When ordered K1.5Na0.5SO4 (P-3m1) is calculated with r2SCAN, the formation energy is -2.04 eV per atom.

When Ba2RuSnO6 (P4/mmm) is calculated with PBEsol, the formation energy is -2.08 eV per atom.

When Eu6AgIn intermetallic (P-6m2) is calculated with PET-OMat-S (machine-learned potential), the formation energy is -0.16 eV per atom.

We ran LDA on Cu3SSe2 (P4/nmm) (remark: doubtful: it includes the strain energy of another functional's geometry) and found that its formation energy is -0.09 eV per atom.

When ordered MoSSe0.5Te0.5 (P3m1) is calculated with LDA, the formation energy is -0.75 eV per atom.

When MgGeCSe (R3m) is calculated with PBEsol+D3(BJ) (remark: doubtful: it includes the strain energy of another functional's geometry), the formation energy is 0.36 eV per atom.

When LaSi2TaO8 (I-4) is calculated with LAK (remark: doubtful: it includes the strain energy of another functional's geometry), the formation energy is -3.14 eV per atom.

We ran optB88-vdW on ZrSiC2 (P3m1) (remark: doubtful: it includes the strain energy of another functional's geometry) and found that its formation energy is -0.14 eV per atom.